Simulation summary

| formula | space group | system | method | mean separation of the defect's hydrogen atom from 2 neighbouring hafnium atoms [Å] | net μ_spin [μB] |
|---|---|---|---|---|---|
| polar orthorhombic hafnium oxide | Pca2₁ | pair made of a Ti-on-Hf substitution and the H interstitial, C1-symmetric defect with net charge -2 | r²SCAN | 1.950 | 1 |